- the aqueous cleavage of the Ti-N bond of TiF3-NHTi(OH)3 (a cluster model of the oxidised surface of a nitride of Ti) by H3PO4, 3 further explicit waters, etchant at 1 mol/L, a path on which the metal first binds the new group: PBE0-D3(BJ)/SMD//B3LYP-D4 (remark: this method missed its lab check; includes the metal's uptake of water; the metal may hold too few waters; forms with a further bridge, which can be much lower, were left out) complexation free energy at 25 °C (reactant complex minus separated reactants) -66.4 kJ mol⁻¹, Gibbs free energy of the first transition state (Ti-O bond formation) relative to the separated reactants at 25 °C -45.0 kJ mol⁻¹, intermediate free energy referenced to the free reactants (bond not yet broken, entering group other than water bonded to the metal, 25 °C) -93.1 kJ mol⁻¹, product-complex free energy at 25 °C, referenced to the free reactants -154.9 kJ mol⁻¹